DFT results

r2SCAN with the gap of HSE06, with independent particles run on Al4LaSb5 (#156) finished: film k at 365 nm = 1.99, optical constant n of the film at a wavelength of 365 nm = 3.77
r2SCAN with the gap of HSE06, with independent particles run on Ir4VNb2TaGe4 (#25) finished: film k at 365 nm = 2.45, optical constant n of the film at a wavelength of 365 nm = 4.05
r2SCAN, with independent particles run on Th2PbO2 (#164) finished: film k at 365 nm = 1.68, optical constant n of the film at a wavelength of 365 nm = 2.22
r2SCAN with the gap of HSE06, with independent particles run on Ni2CoHf2MgSb3 (#119) finished: film k at 365 nm = 2.59, optical constant n of the film at a wavelength of 365 nm = 3.80
r2SCAN, with independent particles run on Re4TiN3 (#194) finished: film k at 365 nm = 2.55, optical constant n of the film at a wavelength of 365 nm = 3.56
r2SCAN with the gap of HSE06, with independent particles run on LaLi3Sb2 (#164) finished: film k at 365 nm = 1.80, optical constant n of the film at a wavelength of 365 nm = 3.00
r2SCAN with the gap of HSE06, with independent particles run on AuSr2Sb (#225) finished: film k at 365 nm = 2.29, optical constant n of the film at a wavelength of 365 nm = 1.69
r2SCAN with the gap of HSE06, with independent particles run on PbSc2Te3Se (Pnma) finished: film k at 365 nm = 2.36, optical constant n of the film at a wavelength of 365 nm = 3.56
r2SCAN, with independent particles run on RuZr6Si2 (#189) finished: film k at 365 nm = 2.75, optical constant n of the film at a wavelength of 365 nm = 2.62
r2SCAN, with independent particles run on Bi6YS4 (#166) finished: film k at 365 nm = 2.44, optical constant n of the film at a wavelength of 365 nm = 3.38
r2SCAN, with independent particles run on Ni2TaTe2 (#62) finished: film k at 365 nm = 2.42, optical constant n of the film at a wavelength of 365 nm = 2.88
r2SCAN with the gap of HSE06, with independent particles run on HfZrIr2Sb2 (P-4m2) finished: film k at 365 nm = 2.21, optical constant n of the film at a wavelength of 365 nm = 5.18
r2SCAN, with independent particles run on Al4LaNaSi4 (#10) finished: film k at 365 nm = 3.05, optical constant n of the film at a wavelength of 365 nm = 3.26
r2SCAN+U, with independent particles run on RhVO4 (rhodium vanadate) (#13) finished: film k at 365 nm = 1.46, optical constant n of the film at a wavelength of 365 nm = 2.75
r2SCAN, with independent particles run on Sc2O (#136) finished: film k at 365 nm = 1.51, optical constant n of the film at a wavelength of 365 nm = 2.39
r2SCAN with the gap of HSE06, with independent particles run on BiDySbAsSe6 (#11) finished: film k at 365 nm = 2.45, optical constant n of the film at a wavelength of 365 nm = 3.98
r2SCAN, with independent particles run on NiMoB (#62) finished: film k at 365 nm = 3.06, optical constant n of the film at a wavelength of 365 nm = 2.88
r2SCAN+U with the gap of HSE06, with independent particles run on VO (vanadium monoxide) (#59) finished: film k at 365 nm = 0.00, optical constant n of the film at a wavelength of 365 nm = 2.60
r2SCAN, with independent particles run on Re2TaTi (#156) finished: film k at 365 nm = 3.31, optical constant n of the film at a wavelength of 365 nm = 3.19
r2SCAN, with independent particles run on Re2W2CN (#187) finished: film k at 365 nm = 2.48, optical constant n of the film at a wavelength of 365 nm = 4.15
r2SCAN, with independent particles run on MoRe4N3 (P63/mmc) finished: film k at 365 nm = 2.59, optical constant n of the film at a wavelength of 365 nm = 3.53
r2SCAN with the gap of HSE06, with independent particles run on Ca4LaBi3O (P4/mmm) finished: film k at 365 nm = 1.86, optical constant n of the film at a wavelength of 365 nm = 2.87
r2SCAN with the gap of HSE06, with independent particles run on TaSbO4 (P21/c) finished: film k at 365 nm = 0.00, optical constant n of the film at a wavelength of 365 nm = 2.33
r2SCAN with the gap of HSE06, with independent particles run on TmNb3O6 (P6322) finished: film k at 365 nm = 0.97, optical constant n of the film at a wavelength of 365 nm = 3.33
r2SCAN, with independent particles run on TaGeAs (P4/nmm) finished: film k at 365 nm = 2.68, optical constant n of the film at a wavelength of 365 nm = 4.06
r2SCAN with the gap of HSE06, with independent particles run on AlGaOs (#43) finished: film k at 365 nm = 1.64, optical constant n of the film at a wavelength of 365 nm = 4.00
r2SCAN, with independent particles run on BiW8Ti (#129) finished: film k at 365 nm = 3.02, optical constant n of the film at a wavelength of 365 nm = 3.19
r2SCAN with the gap of HSE06, with independent particles run on half-Heusler BiCoHf (#216) finished: film k at 365 nm = 2.92, optical constant n of the film at a wavelength of 365 nm = 4.26
r2SCAN with the gap of HSE06, with independent particles run on AlSrLiSb2 (#156) finished: film k at 365 nm = 2.28, optical constant n of the film at a wavelength of 365 nm = 3.89
r2SCAN+rVV10 with the gap of HSE06, with independent particles run on AgScTe2 (P-3m1) finished: film k at 365 nm = 1.57, optical constant n of the film at a wavelength of 365 nm = 3.50
r2SCAN, with independent particles run on Ti4C2ON (#166) finished: film k at 365 nm = 1.79, optical constant n of the film at a wavelength of 365 nm = 2.83
r2SCAN+D4, with independent particles run on GeSiTe (#63) finished: film k at 365 nm = 1.54, optical constant n of the film at a wavelength of 365 nm = 4.10